wurtzite ZnO with Mg on 16.7% of the cation sites, (0001) film at -2% biaxial strain, one quasi-random Zn40Mg8O48 cell, single domain
functional: r2SCAN+rVV10
remark: not checked against measurements
piezoelectric coefficient e33: 1.12 C m⁻²
piezoelectric coefficient e31: -0.77 C m⁻²
piezoelectric coefficient e15: -0.60 C m⁻²
clamped-film piezoelectric coefficient e31,f: -1.30 C m⁻²

wurtzite Al0.75Sc0.25N with In on 8.33% of the cation sites, stress-free, one quasi-random Al32Sc12In4N48 cell, single domain
functional: DFT-PBEsol
remark: not checked against measurements
piezoelectric coefficient e33: 2.14 C m⁻²
piezoelectric coefficient e31: -0.70 C m⁻²
piezoelectric coefficient e15: -0.31 C m⁻²
clamped-film piezoelectric coefficient e31,f: -1.85 C m⁻²

Hf₀.₅Zr₀.₅O₂ (polar orthorhombic Pca2₁) doped with Tb on 12.5% of the cation sublattice and charge-balanced by vacancies on 3.12% of O sites, stress-free, one quasi-random Hf14Zr14Tb4O62 cell, single domain, axis 1 the long one and 3 along the polarization as counted from fluorite
functional: DFT (LDA)
remark: not checked against measurements; functionals disagree widely
piezoelectric coefficient e33: -0.87 C m⁻²

Mg and Zr co-doped wurtzite AlN (16.7% and 16.7% of cation sites, respectively), (0001) film at -3% biaxial strain, one quasi-random Al32Mg8Zr8N48 cell, single domain
functional: r2SCAN+rVV10
remark: not checked against measurements
piezoelectric coefficient e33: 1.58 C m⁻²
piezoelectric coefficient e31: -0.77 C m⁻²
piezoelectric coefficient e15: -0.58 C m⁻²
clamped-film piezoelectric coefficient e31,f: -1.40 C m⁻²

HfO₂ (polar orthorhombic Pca2₁) doped with Ga on 18.8% of the cation sublattice and charge-balanced by vacancies on 4.69% of O sites, stress-free, one quasi-random Hf26Ga6O61 cell, single domain, axis 1 the long one and 3 along the polarization as counted from fluorite
functional: DFT-HSE06
remark: not checked against measurements
piezoelectric coefficient e33: -1.57 C m⁻²
piezoelectric coefficient e31: -1.60 C m⁻²
piezoelectric coefficient e32: -1.13 C m⁻²
piezoelectric coefficient e15: -0.25 C m⁻²
piezoelectric coefficient e24: 0.27 C m⁻²

wurtzite AlN with 16.7% Gd on the cation sublattice, (0001) film at +3% biaxial strain, one quasi-random Al40Gd8N48 cell, single domain
functional: r2SCAN+rVV10
remark: not checked against measurements
piezoelectric coefficient e33: 2.15 C m⁻²
piezoelectric coefficient e31: -0.53 C m⁻²
piezoelectric coefficient e15: -0.19 C m⁻²
clamped-film piezoelectric coefficient e31,f: -1.43 C m⁻²

wurtzite Ga₀.₇₅Sc₀.₂₅N with 8.33% In on the cation sublattice, stress-free, one quasi-random Ga32Sc12In4N48 cell, single domain
functional: DFT-HSE06
remark: not checked against measurements
piezoelectric coefficient e33: 1.46 C m⁻²
piezoelectric coefficient e31: -0.50 C m⁻²
piezoelectric coefficient e15: -0.27 C m⁻²
clamped-film piezoelectric coefficient e31,f: -1.14 C m⁻²

wurtzite Al₀.₈₃Sc₀.₁₇N with 8.33% Lu on the cation sublattice, stress-free, one quasi-random Al36Sc8Lu4N48 cell, single domain
functional: DFT (LDA)
remark: not checked against measurements
piezoelectric coefficient e33: 2.39 C m⁻²
piezoelectric coefficient e31: -0.78 C m⁻²
piezoelectric coefficient e15: -0.30 C m⁻²
clamped-film piezoelectric coefficient e31,f: -2.16 C m⁻²